Compound & Case & Functional & Remark & Mean energy of the lowest majority-spin W d level in the conduction band (above the valence band edge) [eV] & Bottom of the lowest majority-spin W d level in the conduction band (above the valence band edge) [eV] & Top of the lowest majority-spin W d level in the conduction band (above the valence band edge) [eV] & Filling of the lowest majority-spin W d level in the conduction band [%] & Share on W of the lowest majority-spin W d level in the conduction band [%] \\
\hline
tungsten-doped R3m InGaZnO₄ with a dopant concentration of 1.4×10²¹ cm⁻³ (11.1% of the gallium sites) & crystal with Ga and Zn in separate layers, periodic array of neutral dopants, at the undoped r2SCAN lattice, site symmetry m, no spin-orbit coupling & LAK on r2SCAN geometries & not checked against measurements; another form is close in energy, and other methods may prefer it & 2.32 & 2.30 & 2.34 & 100 & 71 \\
tungsten-doped R3m InGaZnO₄ with a dopant concentration of 3.1×10²¹ cm⁻³ (25% of the gallium sites) & crystal with Ga and Zn in separate layers, periodic array of neutral dopants, at the undoped r2SCAN lattice, site symmetry m, no spin-orbit coupling & TASK on r2SCAN geometries & not checked against measurements; another form is close in energy, and other methods may prefer it; dopant states pin the Fermi level, so the carrier count is an estimate & 2.59 & 2.14 & 2.71 & 100 & 69 \\